Formula & Space group & Method & Result \\
\hline
MgN6Nb3Sc2 & No. 12 & r²SCAN & average QTAIM atomic volume of Mg 4.5 Å3; average QTAIM atomic volume of Sc 8.5 Å3; average QTAIM atomic volume of Nb 11.0 Å3; average QTAIM atomic volume of N 12.4 Å3 \\
Ba6Cl2O12PtRu2 & No. 164 & r²SCAN & average QTAIM atomic volume of Ba 24.6 Å3; average QTAIM atomic volume of Pt 12.2 Å3; average QTAIM atomic volume of Ru 10.0 Å3; average QTAIM atomic volume of O 13.8 Å3; average QTAIM atomic volume of Cl 37.6 Å3 \\
GaNb2Rh & No. 47 & r²SCAN & average QTAIM atomic volume of Nb 14.6 Å3; average QTAIM atomic volume of Rh 18.5 Å3; average QTAIM atomic volume of Ga 15.6 Å3 \\
Ba2ZnGa4Al3 & P-4m2 & r²SCAN & average QTAIM atomic volume of Ba 26.2 Å3; average QTAIM atomic volume of Zn 19.3 Å3; average QTAIM atomic volume of Ga 26.5 Å3; average QTAIM atomic volume of Al 15.8 Å3 \\
Hg2SeTe & No. 160 & r2SCAN+rVV10 & average QTAIM atomic volume of Hg 28.7 Å3; average QTAIM atomic volume of Te 38.0 Å3; average QTAIM atomic volume of Se 31.9 Å3 \\
IrPtSb4 & P21/c & r²SCAN & average QTAIM atomic volume of Ir 22.2 Å3; average QTAIM atomic volume of Pt 23.0 Å3; average QTAIM atomic volume of Sb 22.6 Å3 \\
NpSi3 & No. 221 & r²SCAN & average QTAIM atomic volume of Np 17.8 Å3; average QTAIM atomic volume of Si 15.6 Å3 \\
Ge2HoRu2 & No. 139 & r²SCAN & average QTAIM atomic volume of Ho 16.3 Å3; average QTAIM atomic volume of Ru 18.9 Å3; average QTAIM atomic volume of Ge 16.6 Å3 \\
GePt8Ti2 & No. 71 & r²SCAN & average QTAIM atomic volume of Ti 8.9 Å3; average QTAIM atomic volume of Pt 17.9 Å3; average QTAIM atomic volume of Ge 10.3 Å3 \\
TlCoScCl6 & C2 & r2SCAN+U+rVV10 & average QTAIM atomic volume of Tl 32.7 Å3; average QTAIM atomic volume of Co 10.6 Å3; average QTAIM atomic volume of Sc 9.6 Å3; average QTAIM atomic volume of Cl 31.0 Å3 \\
CuPdSrZn & No. 160 & r²SCAN & average QTAIM atomic volume of Sr 21.2 Å3; average QTAIM atomic volume of Pd 25.9 Å3; average QTAIM atomic volume of Cu 19.9 Å3; average QTAIM atomic volume of Zn 18.6 Å3 \\
Fr2P2Si & No. 72 & r2SCAN+rVV10 & average QTAIM atomic volume of Fr 43.0 Å3; average QTAIM atomic volume of Si 9.3 Å3; average QTAIM atomic volume of P 37.1 Å3 \\
K2PtTe2 & No. 71 & r2SCAN+rVV10 & average QTAIM atomic volume of K 22.4 Å3; average QTAIM atomic volume of Pt 29.0 Å3; average QTAIM atomic volume of Te 42.5 Å3 \\
NiSbY4 & No. 11 & r²SCAN & average QTAIM atomic volume of Y 21.4 Å3; average QTAIM atomic volume of Ni 32.8 Å3; average QTAIM atomic volume of Sb 43.7 Å3 \\
CeGeZn & No. 194 & r²SCAN & average QTAIM atomic volume of Ce 22.3 Å3; average QTAIM atomic volume of Zn 18.1 Å3; average QTAIM atomic volume of Ge 26.5 Å3 \\
K4YU3S8 & R-3m & r2SCAN+rVV10 & average QTAIM atomic volume of K 20.8 Å3; average QTAIM atomic volume of Y 14.9 Å3; average QTAIM atomic volume of U 21.6 Å3; average QTAIM atomic volume of S 32.6 Å3 \\